* Sc2MoSi2 [P4/mbm, #127], Ta_Sc, site fraction 1/12: HSE06 substitution energy 0.07 eV
* CsI2Br (cesium bromodiiodide) [Pnma, #62], (001)-oriented surface, 14.5 Å thick layer: PBEsol ionization potential 6.04 eV
* Mg4Cd2Y3Ag3 [Imm2]: PBEsol formation energy -0.24 eV per atom
* Pb6SSe2Te3 [P1, #1], As_Te (site 2 of 3), site fraction 1/6: HSE06 (remark: doubtful: it includes the strain energy of another functional's geometry) substitution energy 1.38 eV
* V2CS2 [R-3m], Bi substituting for S, 1 in 14: HISS density of states within about 0.4 eV of the Fermi level 0.258 states/eV per atom
* Ti5Al2C2N [R-3m], neutral N vacancy, 40-atom cell: PBEsol density of states within about 0.4 eV of the Fermi level 0.462 states/eV per atom
* Ba2Al3 [P-1, #2], neutral V_Al (site 1 of 2), 30-atom supercell, Ba-rich conditions: HSE06 (remark: doubtful: it includes the strain energy of another functional's geometry) formation energy 0.55 eV
* Cd4ZnS4Se [Imm2, #44], (010)-oriented surface, 4.1 Å thick layer: PBEsol surface energy 0.35 J/m²
* Sr2Pd4As3 [C2], neutral B interstitial, 36-atom cell, from the pure elements: HSE06 (remark: doubtful: it includes the strain energy of another functional's geometry) formation energy 0.85 eV
* InGa3Al4Sb4As4 [P1, #1]: r²SCAN hole mass (harmonic mean over directions) 0.141 m_e, energy of mixing from InGa3Al4As8 and InGa3Al4Sb8 in the C2 structure 36.10 meV/atom
* WMoSe2Te2 [P3m1, #156]: r2SCAN+D3(BJ) lattice constant a 3.412 Å, lattice constant c 27.21 Å
* InHS [P-1], Sb substituting for S, 1 in 8: optB88-vdW (remark: doubtful: it includes the strain energy of another functional's geometry) substitution energy 2.45 eV
* ordered Sn0.375Ge0.375Si0.25 [Pm, #6], P_Sn (next to 2 Ge, 1 Si and 1 Sn), site fraction 1/12: r²SCAN lattice constant a 7.249 Å, lattice constant b 4.190 Å, lattice constant c 7.237 Å, mean distance from the doped site to its 4 nearest neighbours 2.441 Å, change in volume per atom -1.720 %
* Cs2SnCl2I2 [I4/mmm], (100) surface, 5.5 Å film: HSE06 surface energy 0.09 J/m²
* CaAu7 [Fm-3m, #225], neutral V_Ca, 32-atom simulation cell: r²SCAN density of states within about 0.4 eV of the Fermi level 0.335 states/eV per atom
* Sr2AgCu3P4 [P-4m2], neutral Ag-on-P antisite (site 1 of 3), 30-atom cell, from the pure elements: r2SCAN+SOC (remark: doubtful: it includes the strain energy of another functional's geometry) formation energy 0.34 eV
* La4Ni3Sb8 [Fmm2]: rev-vdW-DF2 density of states within about 0.4 eV of the Fermi level 0.589 states/eV per atom
* YScNb2O8 [P2, #3]: r²SCAN volume 12.0 Å³ per atom
* Hf2TaMoSi2 [Pmc21, #26], neutral Ta_i, 24-atom simulation cell: r2SCAN+SOC density of states within about 0.4 eV of the Fermi level 0.340 states/eV per atom
* Ta4AlGe [I422, #97], neutral Ta_Ge, 24-atom simulation cell: vdW-DF2 density of states within about 0.4 eV of the Fermi level 0.719 states/eV per atom
* RuIr3 [I4/mmm, #139]: HSE03 density of states within about 0.4 eV of the Fermi level 0.704 states/eV per atom
* Sr3Al2O6 (tristrontium aluminate) [I4/mmm, #139]: sX-LDA theoretical band gap 3.44 eV [experimental value: Sr3Al2O6 (Pa-3): band gap = 6.3 eV]
* TaCrAlC [P-6m2]: HSE06 theoretical band gap 0.00 eV
* YAuO [P4/nmm, #129], (100)-oriented surface, 7.6 Å thick layer: r²SCAN mean distance to the nearest neighbour 2.400 Å, distance between the film's outermost nuclei 5.856 Å, shortest distance between two atoms 2.126 Å
* Nb2CN [Cmc21, #36], S_N, site fraction 1/8: PET-OMat-S (machine-learned potential) substitution energy 0.92 eV
* VCo2Ga3 [P4/mmm, #123], (110)-oriented surface, 3.9 Å thick layer: PET-OMat-S (machine-learned potential) surface energy 1.44 J/m²
* Hf3Si2 [P4/mbm, #127], Zn_Si, site fraction 1/12: SevenNet-0 (machine-learned potential) substitution energy 1.81 eV
* TiSi2C3 [P3m1, #156]: vdW-DF3-opt1 hole mass (harmonic mean over directions) 0.746 m_e
* La6AlSb2 [P-62m, #189], (10-10)-oriented surface, 7.3 Å thick layer: HSE06 density of states within about 0.2 eV of the Fermi level 1.488 states/eV per atom
* La6AgGa [I4/mmm, #139], (100)-oriented surface, 5.3 Å thick layer: r²SCAN surface energy 0.71 J/m²
* Ca2MgSe3 [Immm, #71]: PET-OMat-S+D3(BJ) (machine-learned potential) formation energy -1.80 eV per atom
* SnAt2 [P63mc, #186]: rVV10 volume 43.8 Å³ per atom